First-principles data

Q: What does hybrid DFT (HSE06) give for Pt2ZnGa2 (P-3m1)?
A: The mean atomic volume is 16 Å³/atom.

Q: What does r²SCAN+D3(BJ) give for C8H4N2S2 (P21/c)?
A: The unit cell dimension a is 3.837 Å, the b-axis lattice constant is 15.95 Å, the lattice parameter c is 6.980 Å, the density is 1.736 g/cm³, the avg. NN distance r_NN is 1.264 Å and the angle β between the conventional lattice vectors a and c is 120.5 °.

Q: What does rev-vdW-DF2 give for PdO2F5 (P1)?
A: The mean atomic volume is 13 Å³/atom.

Q: What does DFT (PBEsol) give for Ti3Ru3GeSi2 (P-62m)?
A: The mean atomic volume is 14 Å³/atom.